Relaxed structures from a DFT study of a Ga vacancy near the interface of SiO2 on GaN(1-100)

They can include metastable forms and reference structures, such as a clean host or a free molecule. Learned potentials proposed many of the starting structures, and made any amorphous part.

A periodic cell (Ga159H8N160O140Si70, charge -1, net moment 2 μB), relaxed in HSE06:
537
Lattice="12.7344 10.3688 0 -12.7344 10.3688 0 -0.7418 0.9081 25.2844" pbc="T T T"
N -1.834 4.701 0.424
N -1.854 15.057 0.415
N -2.239 9.748 0.491
N 1.667 10.008 0.477
Ga -1.818 2.728 0.605
N 4.57 4.84 0.629
Ga 1.381 8.148 0.596
N -11.279 10.031 0.609
Ga -1.861 13.07 0.585
Ga 1.467 13.118 0.622
N 4.583 15.207 0.637
Ga 1.392 18.406 0.61
Ga 1.401 2.804 0.698
N -5.018 4.607 0.705
N 1.396 4.75 0.681
Ga -1.781 7.886 0.667
Ga -4.989 8.011 0.699
Ga 7.733 8.024 0.697
N 10.865 9.878 0.659
N -5.025 14.981 0.702
N 1.411 15.105 0.656
Ga -1.798 18.29 0.658
Ga -8.185 8.052 0.809
Ga 4.527 8.085 0.794
N -8.127 10.01 0.831
N 4.66 10.028 0.783
Ga 4.613 13.239 0.812
Ga -8.152 13.258 0.814
N -5.06 9.987 0.875
N 7.72 9.991 0.901
Ga -5.017 13.071 0.95
Ga 7.747 13.062 0.954
Ga -0.213 0.236 1.51
Ga -0.236 5.448 1.486
Ga -3.399 15.731 1.548
Ga -0.239 15.762 1.471
N -0.218 2.184 1.588
Ga -3.392 5.352 1.553
Ga 2.963 5.504 1.597
N -3.398 7.297 1.641
N -0.181 7.395 1.599
N -0.209 12.837 1.567
Ga 2.97 15.836 1.595
N -3.391 17.677 1.628
N -0.181 17.726 1.59
Ga -6.56 5.423 1.657
Ga 6.161 5.439 1.651
N -6.573 7.37 1.687
N 2.917 7.426 1.676
N 6.154 7.378 1.68
Ga 2.964 10.635 1.658
Ga 9.357 10.579 1.728
Ga -9.758 10.65 1.699
N -3.342 12.523 1.733
N 9.421 12.523 1.738
N -9.757 12.599 1.692
N 3.006 12.605 1.682
N 2.92 17.785 1.675
Ga -6.6 10.635 1.833
Ga -3.429 10.595 1.756
Ga 6.151 10.633 1.819
N -6.63 12.574 1.838
N 6.135 12.574 1.843
Ga -0.221 2.827 3.423
N -3.384 4.768 3.426
N -0.227 4.784 3.357
N 2.972 4.808 3.437
Ga -0.203 8.081 3.433
N -3.389 15.144 3.42
N -0.228 15.155 3.365
N 2.975 15.179 3.438
Ga -0.202 18.364 3.425
N -0.205 20.331 3.383
Ga -3.355 2.819 3.53
Ga 2.964 2.858 3.508
Ga -9.793 8.019 3.503
Ga -6.574 7.997 3.525
Ga -3.378 7.969 3.476
Ga 2.935 8.037 3.494
Ga 6.152 8.004 3.517
Ga 9.35 7.968 3.466
N -3.398 9.929 3.538
N 9.356 9.926 3.53
N -9.771 9.978 3.504
N 2.975 9.99 3.494
Ga -3.361 13.192 3.532
Ga -0.215 13.174 3.47
Ga 2.969 13.214 3.495
N -6.585 15.172 3.492
N 6.158 15.171 3.499
N -6.589 9.949 3.607
N -0.222 9.955 3.558
N 6.153 9.952 3.601
Ga -6.59 13.224 3.611
Ga 6.156 13.218 3.612
Ga -1.784 5.427 4.349
Ga 1.353 5.441 4.34
Ga -1.791 15.784 4.349
Ga 1.358 15.791 4.344
N -1.766 2.175 4.42
N 1.358 2.201 4.386
Ga -4.961 5.422 4.393
Ga 4.542 5.45 4.398
N -8.194 7.387 4.426
N -4.975 7.366 4.427
N -1.785 7.36 4.397
N 1.362 7.375 4.416
N 4.542 7.391 4.427
N 7.761 7.367 4.419
Ga -11.383 10.615 4.375
Ga -1.755 10.579 4.398
Ga 1.333 10.601 4.361
Ga 4.534 10.615 4.446
Ga 7.768 10.594 4.448
Ga 10.965 10.588 4.384
N -1.785 12.556 4.426
N 1.373 12.578 4.393
Ga -4.971 15.793 4.388
Ga 4.549 15.808 4.4
N -1.778 17.735 4.391
N 1.357 17.745 4.417
Ga -8.197 10.615 4.458
Ga -4.969 10.595 4.463
N -8.2 12.569 4.461
N -4.965 12.558 4.451
N 4.544 12.575 4.46
N 7.782 12.554 4.455
Ga -1.79 2.83 6.24
Ga 1.362 2.838 6.219
N -4.97 4.785 6.237
N -1.796 4.783 6.205
N 1.364 4.79 6.196
N 4.558 4.796 6.24
Ga -1.78 8.019 6.229
Ga 1.372 8.031 6.24
N -11.367 9.97 6.218
N 1.392 9.98 6.248
N 10.953 9.959 6.228
Ga -1.798 13.194 6.246
Ga 1.37 13.196 6.223
N -4.975 15.156 6.233
N -1.8 15.155 6.206
N 1.366 15.159 6.2
N 4.561 15.166 6.242
Ga -1.779 18.373 6.232
Ga 1.37 18.383 6.25
Ga -8.188 8.015 6.266
Ga -4.975 8.009 6.261
Ga 4.544 8.022 6.262
Ga 7.756 8.009 6.254
N -8.192 9.967 6.276
N -4.986 9.962 6.287
N -1.813 9.967 6.271
N 4.554 9.972 6.274
N 7.762 9.961 6.276
Ga -8.185 13.213 6.274
Ga -4.971 13.202 6.273
Ga 4.555 13.209 6.271
Ga 7.77 13.199 6.273
Ga -0.215 5.433 7.143
Ga 2.949 5.438 7.135
N -9.785 12.563 7.149
Ga -6.573 15.798 7.149
Ga -0.216 15.791 7.146
Ga 2.953 15.799 7.138
N -0.213 2.189 7.16
Ga -3.374 5.423 7.152
N -6.588 7.378 7.171
N -3.371 7.372 7.163
N -0.198 7.382 7.204
N 2.954 7.386 7.205
N 6.148 7.379 7.168
Ga -9.788 10.609 7.162
Ga -6.59 10.607 7.165
Ga -3.383 10.606 7.175
Ga -0.205 10.596 7.15
Ga 2.957 10.609 7.169
Ga 6.152 10.607 7.158
Ga 9.364 10.603 7.155
N -6.577 12.566 7.168
N -3.387 12.566 7.192
N -0.214 12.56 7.159
N 2.96 12.568 7.155
N 6.167 12.566 7.167
N 9.36 12.559 7.186
Ga -3.38 15.789 7.153
Ga 6.166 15.796 7.15
N -3.37 17.741 7.157
N -0.199 17.745 7.205
N 2.952 17.753 7.204
Ga -0.206 20.972 7.157
Ga -0.223 2.838 8.979
N -3.38 4.784 8.999
N -0.22 4.794 8.991
N 2.954 4.795 8.972
Ga -6.592 8.015 9.005
Ga -3.365 8.017 8.987
Ga -0.18 8.02 9.05
Ga 6.143 8.017 9.002
N -9.78 9.969 8.993
N -6.594 9.966 8.99
N -3.392 9.972 9.009
N -0.205 9.967 8.999
N 2.965 9.972 9.004
N 6.148 9.967 8.985
N 9.355 9.971 8.99
Ga -9.776 13.207 8.967
Ga -6.571 13.21 8.992
Ga -3.395 13.204 9.024
Ga -0.223 13.2 8.978
Ga 2.964 13.205 8.97
Ga 6.167 13.209 8.991
Ga 9.345 13.203 9.02
N -6.565 15.164 8.993
N -3.383 15.155 9
N -0.22 15.16 8.993
N 2.956 15.165 8.975
N 6.171 15.163 8.993
Ga -3.364 18.384 8.984
N -0.205 20.332 8.992
Ga 2.957 8.027 9.053
Ga -0.181 18.383 9.053
Ga 2.956 18.392 9.056
N -1.799 2.2 9.94
N 1.369 2.178 9.861
Ga -4.965 5.406 9.933
Ga -1.804 5.415 9.947
Ga 4.556 5.442 9.872
Ga 1.369 5.457 9.905
N -4.972 7.359 9.863
N 7.765 7.36 9.86
Ga -11.357 10.581 9.934
Ga -8.187 10.594 9.908
Ga -5.003 10.625 9.881
Ga -1.789 10.607 9.908
Ga 1.381 10.58 9.934
Ga 4.556 10.594 9.91
Ga 7.739 10.624 9.87
Ga 10.947 10.609 9.906
N 1.371 12.547 9.862
N -8.171 12.555 9.868
N -1.802 12.57 9.941
N 4.57 12.555 9.87
Ga -4.967 15.776 9.934
Ga -1.804 15.78 9.947
Ga 1.37 15.821 9.905
Ga 4.559 15.809 9.874
N -8.186 7.391 9.981
N -1.781 7.368 9.952
N 4.551 7.391 9.981
N -4.998 12.582 9.957
N 7.743 12.58 9.952
N -1.782 17.736 9.95
N 1.401 7.401 10.08
N 1.4 17.767 10.079
Ga 1.375 2.873 11.634
Ga -4.963 8.035 11.645
Ga 7.773 8.036 11.642
Ga 1.378 13.239 11.635
N 1.36 4.835 11.716
N 4.561 4.804 11.677
N -8.205 9.959 11.729
N -5.018 9.98 11.68
N -1.787 9.954 11.727
N 4.536 9.959 11.731
N 7.723 9.98 11.671
N 10.949 9.954 11.723
Ga -8.183 13.216 11.664
Ga 4.556 13.215 11.665
N 1.362 15.202 11.716
N 4.563 15.172 11.678
Ga -1.793 2.849 11.774
N -4.948 4.776 11.795
N -1.829 4.797 11.803
Ga -8.159 8.024 11.843
Ga -1.777 8.006 11.771
Ga 4.576 8.025 11.842
N -11.35 9.931 11.758
N 1.387 9.933 11.762
Ga -5.022 13.203 11.815
Ga -1.793 13.217 11.774
Ga 7.715 13.203 11.81
N -4.947 15.146 11.799
N -1.828 15.165 11.802
Ga -1.776 18.374 11.769
Ga 1.41 8.014 12.009
Ga 1.41 18.38 12.009
N -9.787 12.598 12.516
N 2.952 12.596 12.517
N -0.164 2.147 12.61
N -6.485 7.333 12.609
N 6.252 7.334 12.608
N -3.415 7.421 12.648
Ga -3.41 10.581 12.591
Ga 9.326 10.582 12.587
N -3.397 12.516 12.639
N -0.163 12.516 12.61
N 9.339 12.516 12.637
Ga -6.589 15.746 12.648
Ga 6.148 15.745 12.649
N -3.413 17.793 12.645
Ga -0.214 5.37 12.747
Ga 2.984 5.413 12.65
Ga -6.604 10.545 12.667
Ga -0.202 10.546 12.689
Ga 6.137 10.545 12.664
Ga -9.776 10.616 12.714
Ga 2.962 10.614 12.716
N -6.646 12.509 12.725
N 6.095 12.509 12.724
Ga -0.213 15.737 12.744
Ga 2.985 15.777 12.651
Ga -0.202 20.914 12.689
Ga -3.394 5.44 12.808
Ga -3.39 15.812 12.807
N -0.242 7.324 12.908
N -0.243 17.692 12.905
N 3.105 7.369 13.105
N 3.102 17.735 13.101
H -3.365 12.786 13.622
H 9.367 12.788 13.619
O 2.879 4.448 14.15
Si 0.037 2.761 14.239
O -0.193 4.338 14.247
O -6.641 9.534 14.188
O 6.101 9.535 14.185
O -3.572 9.772 14.187
O 9.162 9.775 14.183
H -9.856 10.286 14.197
H 2.89 10.285 14.2
Si 0.041 13.132 14.237
Si -9.845 13.233 14.155
Si 2.896 13.228 14.157
O -0.179 14.711 14.246
O -6.753 14.776 14.176
O 2.886 14.812 14.151
O 5.989 14.775 14.178
Si -3.516 18.552 14.248
Si -6.361 7.965 14.252
Si 6.376 7.965 14.251
Si -3.518 8.18 14.251
O -0.233 9.616 14.265
Si -6.987 13.208 14.327
Si 5.758 13.206 14.326
O -0.224 19.98 14.263
Si -0.587 8.079 14.51
Si -0.585 18.445 14.509
O -3.296 5.031 14.587
O -3.253 15.427 14.589
O 1.506 2.304 14.779
O -8.47 12.723 14.814
O 1.509 12.667 14.774
O 4.274 12.722 14.815
O -7.523 7.077 14.942
O 5.215 7.077 14.941
Si 3.639 7.481 14.883
O -4.905 7.603 14.887
O 7.832 7.603 14.885
O -2.131 7.752 14.933
Si 3.635 17.847 14.877
O -2.129 18.13 14.934
O -1.087 12.309 15.046
O -1.074 1.921 15.053
O -6.088 12.529 15.448
O 6.668 12.527 15.44
O -9.049 8.912 15.673
O 3.698 8.912 15.684
O 2.853 6.45 15.841
O 0.158 7.397 15.761
O 2.852 16.816 15.836
O 0.156 17.754 15.758
Si -3.387 4.706 16.157
Si -3.37 15.099 16.156
O -4.833 14.52 16.477
O 7.89 14.509 16.531
Si -1.372 2.292 16.591
O -2.37 3.525 16.576
Si -1.362 12.684 16.588
O -2.345 13.931 16.598
Si -5.459 13.093 16.817
Si 7.258 13.074 16.834
O -4.467 11.881 17.116
O -3.107 5.863 17.244
O 8.235 11.853 17.159
O 0.044 13.105 17.244
O 0.015 2.729 17.275
Si -8.841 9.161 17.277
Si 3.899 9.159 17.291
O -3.137 16.251 17.262
Si 0.095 7.593 17.38
O -1.948 11.423 17.403
O 10.768 11.396 17.393
Si 0.095 17.948 17.377
Si 2.781 6.415 17.471
Si 2.789 16.782 17.465
O 0.405 9.164 17.595
O -9.948 10.287 17.638
O 2.798 10.292 17.646
O 0.394 19.522 17.59
O 1.241 6.586 17.926
O 1.249 16.951 17.923
O -9.104 7.707 17.954
O 3.623 7.706 17.961
O -7.455 9.631 17.993
O 5.282 9.618 18.021
O 6.278 13.317 18.074
O -6.397 13.358 18.085
O 3.425 15.468 18.148
O 3.412 5.097 18.151
O -1.255 7.291 18.19
Si 9.363 11.45 18.195
Si -3.369 11.457 18.177
O -1.248 17.639 18.194
Si -11.295 9.982 18.482
Si 1.448 9.996 18.488
Si -2.618 6.54 18.619
Si -2.618 16.908 18.637
O -3.72 10.025 18.746
Si 0.434 2.503 18.816
O 9.038 10.031 18.81
Si 0.44 12.888 18.793
O 0.823 11.352 19.047
O 1.654 3.455 19.118
O -3.807 7.515 19.103
O -11.921 11.331 19.057
O 1.646 13.851 19.109
O -3.784 17.891 19.155
Si 3.112 4.022 19.335
O -3.323 12.597 19.326
O 9.434 12.61 19.32
O -8.569 13.179 19.349
Si 3.102 14.414 19.345
O 4.148 13.201 19.408
Si -6.987 12.939 19.518
Si 5.728 12.932 19.533
Si 5.624 9.845 19.618
Si -7.102 9.859 19.586
O 1.848 9.033 19.692
O -0.788 13.326 19.722
O 1.851 19.376 19.676
O -0.77 2.933 19.779
Si -4.179 8.909 19.8
O -6.68 11.396 19.816
O -2.312 5.615 19.935
Si 8.561 8.912 19.853
O 6.02 11.39 19.851
O -2.304 15.968 19.942
O -5.791 8.993 20.022
O 6.949 8.995 20.054
Si -2.133 2.396 20.433
Si -2.121 12.754 20.403
O 4.319 9.541 20.543
O -8.416 9.587 20.512
O 6.396 13.788 20.739
O 3.157 4.656 20.808
Si -9.807 8.798 20.841
Si 2.918 8.754 20.847
O -6.363 13.784 20.755
O 3.107 15.087 20.801
O 3.32 7.208 20.859
O -1.791 11.264 20.891
O 3.339 17.632 20.935
O 10.887 11.286 20.975
O -3.289 9.106 21.15
O -4.573 5.329 21.165
O 5.49 5.825 21.225
O 9.431 9.107 21.221
O -4.564 15.665 21.159
O 5.476 16.184 21.219
Si -2.973 5.086 21.327
Si -2.964 15.429 21.329
O -2.646 3.504 21.478
Si 3.89 5.884 21.519
O -2.624 13.846 21.477
Si 6.688 15.155 21.548
Si 3.883 16.27 21.536
Si -6.044 15.151 21.551
Si -1.993 9.903 21.737
O -0.668 8.966 21.767
O -0.665 19.365 21.773
Si -2.014 20.282 21.806
O -10.667 9.184 22.139
O 2.063 9.059 22.165
O -2.384 5.756 22.71
O -2.392 16.108 22.717
Si 0.584 9.257 22.807
Si 0.589 19.676 22.791
O 3.488 5.809 23.094
O -12.426 10.889 23.117
O 0.369 10.852 23.08
O 3.492 16.168 23.111
O -2.243 10.446 23.229
O -6.034 15.046 23.172
O 6.684 15.042 23.168
O 10.547 10.408 23.325
O -4.623 11.083 23.672
O 2.732 11.344 23.678
O 8.246 11.037 23.829
O -4.461 6.576 23.944
O -7.349 11.086 23.878
O 5.488 11.106 23.86
O -10.127 11.273 23.856
O -4.465 16.966 23.942
Si -2.856 6.45 24.109
O -7.097 6.815 24.139
O 5.629 6.815 24.131
Si -2.862 16.819 24.11
O 0.509 8.399 24.165
Si -3.098 11.388 24.167
Si 1.189 11.631 24.222
O 0.562 18.815 24.15
Si -5.835 5.84 24.26
Si 9.771 11.395 24.302
Si -11.657 11.665 24.276
O 0.863 13.213 24.304
Si -5.838 16.224 24.257
O -2.604 2.584 24.382
O 0.772 2.856 24.382
Si 4.036 6.627 24.368
O -2.31 7.913 24.363
O -2.664 12.907 24.39
Si 4.047 16.987 24.378
O -2.291 18.273 24.377
O -9.248 8.098 24.524
O 3.481 8.101 24.52
H -5.667 8.726 24.467
H 7.052 8.723 24.47
Si -5.915 11.549 24.519
Si 6.901 11.551 24.545
Si -8.731 11.68 24.514
Si 4.075 11.695 24.458
O -8.674 13.271 24.559
O 4.162 13.289 24.555
O -5.787 13.114 24.672
O 7.04 13.12 24.67
H 0.68 6.012 25.006
H 0.697 16.371 24.983
